Simulation summary

compound	space group	case	method	remark	result
Co3Ni8 intermetallic	C2/m	(100)-oriented surface, 11.3 Å thick	LDA (VWN)	doubtful: it includes the strain energy of another functional's geometry	surface energy 3.07 J/m2
Ca3ZnAl3Sn2	P31m	neutral Al vacancy, 27-atom cell	HSE06	-	density of states within about 0.4 eV of the Fermi level 0.230 states/eV per atom
vanadium ruthenium silicide (V5RuSi2)	P-4m2	germanium incorporated on the silicon sublattice, 1 out of 8	HSE06	-	substitution energy 0.62 eV
cesium yttrium cadmium bromide (CsYCdBr6)	P312	neutral lithium interstitial defect, 27-atom supercell, referenced to the pure elements	MACE-MPA-0 (machine-learned potential)	doubtful: the cell's symmetry or starting geometry may have kept it from a lower structure	formation energy -1.14 eV
Na2In2SiS6	Cc	neutral missing sodium atom (5-fold site), 44-atom supercell, referenced to the pure elements	r2SCAN+D3(BJ)	doubtful: it includes the strain energy of another functional's geometry	formation energy 4.20 eV
CoCu2Al intermetallic	R3m	(11-20)-oriented surface, 6.5 Å thick	HSE06	-	computed band gap 0.00 eV
W3OsS4	P-1	-	PBEsol	-	shear modulus (Hill average) 87.25 GPa; Young's modulus (Hill average) 225.6 GPa; Poisson's ratio (Hill average) 0.293; longitudinal speed of sound in a polycrystal 5.081 km/s; transverse speed of sound in a polycrystal 2.749 km/s; elastic Debye temperature 365.2 K
TaWC	P-3m1	neutral Ta vacancy (site 1 of 2), 48-atom cell	HSE06	-	density of states within about 0.4 eV of the Fermi level 0.325 states/eV per atom
lanthanum aluminum silicide (La3Al3Si)	Imm2	(010)-oriented surface, 4.4 Å thick	HSE12+SOC	-	computed band gap 0.00 eV
Y2PdAu3Ga4	C222	-	r2SCAN	-	density of states within about 0.4 eV of the Fermi level 0.443 states/eV per atom
Sc2Pd3Al intermetallic	P-3m1	-	PET-OMat-S (machine-learned potential)	-	volume 16.9 Å³/atom
Pt5S8Se2	P-3m1	Br substituting for Se, 1 in 6	rev-vdW-DF2	doubtful: it includes the strain energy of another functional's geometry	substitution energy 0.36 eV